Computed values

Calculations on a free-standing 2D crystal of monoclinic Sb2SSeTe in C2/m, #12 (layer count 2) with HISS yield a calculated band gap of 0.70 eV.
With HSEsol, we obtain for the (10-10) facet of rhombohedral SnZn3Y4 in R-3m, #166 (7.3 Å slab) a calculated band gap of 0.00 eV.
With HSE, we obtain for the (11-20) facet of trigonal AlHgSCl in P3m1, #156 (9.1 Å slab) a calculated band gap of 2.42 eV.
With GGA-PBEsol, we obtain for the (11-20) facet of hexagonal SnIn in P-6m2, #187 (4.9 Å slab) a calculated band gap of 0.00 eV. Measurements on bulk SnIn (phase not stated) find a band gap of 0 eV (a metal, no gap).